Crystal & Space group & Case & Method & Result \\
\hline
layered LiO2Ti & #166 & - & r2SCAN & modulus of rigidity (G) 80 GPa; Young's modulus E 200 GPa \\
CaCu2O2 & #141 & - & a learned potential, harmonic, on a structure that the potential relaxed and DFT didn't & lowest Γ-point optical phonon frequency from a machine-learned potential (negative if imaginary) 73 cm-1; MLIP highest zone-center phonon frequency without the non-analytical correction 641 cm-1; lowest phonon frequency at cell-doubling wavevectors from a machine-learning potential (negative if imaginary) -26 cm-1; largest imaginary phonon frequency from a machine-learning potential (given as negative, 0 if none) -26 cm-1; highest phonon wavenumber calculated with a machine-learning force field 712 cm-1 \\
NiSn(10-10) slab & #194 & nonmagnetic calculation & r2SCAN & vacuum work function 4.4 eV \\
Ga2GeN4Zn & #121 & - & r2SCAN & κ_lat along the a axis at 300 K from the phonon Boltzmann equation in r2SCAN 84.71 W/mK; κ_L along b at 300 K (r2SCAN, phonon BTE) 84.71 W/mK; lattice thermal conductivity along [001] at 300 K obtained by solving the BTE with r2SCAN force constants 88.58 W/mK; r2SCAN BTE mean free path Λ_50 at 50% thermal conductivity accumulation at 300 K 330.3 nm; average lattice thermal conductivity κ_L at 300 K without isotope scattering (Boltzmann transport equation, r2SCAN) 95.37 W/mK; r2SCAN BTE 4ph share of heat-carrying phonon scattering at T = 300 K 3.3 % \\